First-principles data

Compound & Case & Functional & Remark & Result \\
\hline
aqueous cleavage of the Si-Si bond of SiH(OSiH3)2-SiH3 (a cluster model of silicon's native oxide) by acid hydrolysis with H3O⁺ & 3 extra explicit H2O, [etchant] = 1 M, direct route, no adduct & r²SCAN-D4/SMD//B3LYP-D4 & this method missed its lab check; probably too high, as the hydronium must stay beside the bond & Gibbs energy of the reactant complex relative to the separated reactants (25 °C) 42.3 kJ/mol; Gibbs energy of the transition state relative to the separated reactants (Si-O forms, Si-Si breaks and 2 H transfers, 25 °C) 149.2 kJ/mol; Gibbs energy of the product complex relative to the separated reactants (25 °C) -71.3 kJ/mol \\
the aqueous cleavage of the Si-N bond of Si(NHSiH3)2F-NHSiH3 (a cluster model of silicon nitride) by H3PO4 with H3O⁺ & 3 further explicit waters, etchant at 1 mol/L, its parts already together, associative path & ωB97M-V/C-PCM//B3LYP-D4 & this method missed its lab check & Gibbs energy of the reactant complex relative to the separated reactants (25 °C) 21.8 kJ/mol; Gibbs energy of the first transition state relative to the separated reactants (Si-O forms, 25 °C) 38.5 kJ/mol; Gibbs energy of the intermediate relative to the separated reactants (adduct, 25 °C) 8.7 kJ/mol; Gibbs energy of the second transition state relative to the separated reactants (Si-N breaks, 25 °C) 23.3 kJ/mol \\